DFT results

Compound; Space group; Case; Theory; Remark; Result
tetragonal SrCaTi2O6 (strontium calcium titanium oxide); I-42m, tetragonal; +1% uniaxial strain along [110]; CHGNet 0.3.0 (machine-learned potential); -; "energy relative to the unstrained structure 0.467 meV/atom; uniaxial normal stress (compression negative) 1.985 GPa"
TiO2; Fd-3m; -1.5% biaxial strain in the (001) plane; PBE; -; "energy relative to the unstrained structure 2.277 meV/atom; ⟨σ∥⟩ (tension positive) -0.919 GPa"
monoclinic SnGeSTe; Cm, monoclinic; -3% uniaxial strain along [010]; PBE; -; "energy relative to the unstrained structure 4.063 meV/atom; uniaxial normal stress (compression negative) -1.533 GPa"
monoclinic Ta4Nb4As3P5; Pm, monoclinic; +1.6% uniaxial strain along [100]; PET-MAD-S 1.6 (machine-learned potential); -; "energy relative to the unstrained structure 2.953 meV/atom; uniaxial normal stress (compression negative) 3.616 GPa"
Ba2TiVS6; P-3m1; -2% biaxial strain in the (0001) plane; SevenNet-0 (machine-learned potential); -; "energy relative to the unstrained structure 5.114 meV/atom; ⟨σ∥⟩ (tension positive) -1.867 GPa"
orthorhombic V2WMoS8 (vanadium tungsten molybdenum sulfide); Pmm2, orthorhombic; +0.75% biaxial strain in the (010) plane; LDA; -; "energy relative to the unstrained structure 1.439 meV/atom; ⟨σ∥⟩ (tension positive) 1.944 GPa"
zinc blende ZnS; F-43m, cubic; +2% uniaxial strain along [111]; revPBE+D3(BJ); -; "energy relative to the unstrained structure 3.013 meV/atom; uniaxial normal stress (compression negative) 2.494 GPa"
orthorhombic In2BSb3; Imm2, orthorhombic; +1.2% uniaxial strain along [001]; PET-MAD-S 1.6 (machine-learned potential); -; "energy relative to the unstrained structure 0.831 meV/atom; uniaxial normal stress (compression negative) 0.753 GPa"
tetragonal AgInTe2 (silver indium telluride); P-4m2, tetragonal; +3.6% shear strain between [001] and [110]; PBEsol; -; "energy relative to the unstrained structure 2.587 meV/atom; shear component of the stress tensor 0.701 GPa"
GeSi4C5; Cm; +3% biaxial strain in the (100) plane; r2SCAN; doubtful; energy relative to the unstrained structure 19.31 meV/atom
MnFe3; R-3m; +1% biaxial strain in the (11-20) plane, other dimensions held; MEAM (force field); -; "energy relative to the unstrained structure 2.837 meV/atom; ⟨σ∥⟩ (tension positive) 3.728 GPa"
LuN; Fm-3m; +0.8% biaxial strain in the (001) plane; PBEsol; -; "energy relative to the unstrained structure 2.243 meV/atom; ⟨σ∥⟩ (tension positive) 3.530 GPa; electronic DOS in a window of about ±0.2 eV centered on the Fermi energy 0.040 states/eV per atom"
SrCeO3; P3m1; -1% biaxial strain in the (0001) plane; MACE-MPA-0 (machine-learned potential); -; "energy relative to the unstrained structure 1.886 meV/atom; ⟨σ∥⟩ (tension positive) -1.942 GPa"
monoclinic ordered Si2.5Ge0.5P4; Pm, monoclinic; -1.5% biaxial strain in the (010) plane; SevenNet-0 (machine-learned potential); -; "energy relative to the unstrained structure 2.969 meV/atom; ⟨σ∥⟩ (tension positive) -1.512 GPa"
Zn8S7Te; P3m1; +2.4% uniaxial strain along [11-20], other dimensions held; Stillinger-Weber (force field); -; "energy relative to the unstrained structure 6.339 meV/atom; uniaxial normal stress (compression negative) 3.959 GPa"
monoclinic SnGe13 (tin germanide); Cm, monoclinic; -2% biaxial strain in the (010) plane; LDA; -; "energy relative to the unstrained structure 9.550 meV/atom; ⟨σ∥⟩ (tension positive) -3.479 GPa"
orthorhombic Ba2SrTi3O9 (barium strontium titanium oxide); Cmmm, orthorhombic; -1.2% uniaxial strain along [010]; rigid-ion Morse (force field); -; "energy relative to the unstrained structure 1.383 meV/atom; uniaxial normal stress (compression negative) -2.975 GPa"
GaAlO3; R3c; +1.5% biaxial strain in the (10-10) plane, other dimensions held; PBEsol; -; "energy relative to the unstrained structure 6.139 meV/atom; ⟨σ∥⟩ (tension positive) 7.449 GPa"
tetragonal CSi3; P-4m2, tetragonal; +2.25% shear strain between [100] and [001]; PBEsol; doubtful: it includes the strain energy of another functional's geometry; energy relative to the unstrained structure 2.542 meV/atom
AlInGa6Sb6As2; Imm2; -2.4% uniaxial strain along [010]; PBE; -; "energy relative to the unstrained structure 3.795 meV/atom; uniaxial normal stress (compression negative) -1.808 GPa"
Co6HfZr2Si6; C2/m; +3% biaxial strain in the (100) plane; SevenNet-l3i5 (machine-learned potential); -; "energy relative to the unstrained structure 17.68 meV/atom; ⟨σ∥⟩ (tension positive) 6.843 GPa"
rhombohedral Ti2Zr2MoC5 (titanium zirconium molybdenum carbide); R3m, rhombohedral; +3% biaxial strain in the (0001) plane; MACE-MPA-0 (machine-learned potential); -; "energy relative to the unstrained structure 29.61 meV/atom; ⟨σ∥⟩ (tension positive) 13.62 GPa"
rhombohedral Mg2CdZn3O6 (magnesium cadmium zinc oxide); R3, rhombohedral; +2.4% uniaxial strain along [0001]; PET-OMat-S (machine-learned potential); -; "energy relative to the unstrained structure 2.583 meV/atom; uniaxial normal stress (compression negative) 2.785 GPa"
orthorhombic intermetallic Fe5Co3Ni2; Cmmm, orthorhombic; +2% biaxial strain in the (001) plane, other dimensions held; EAM (force field); -; "energy relative to the unstrained structure 7.853 meV/atom; ⟨σ∥⟩ (tension positive) 5.322 GPa"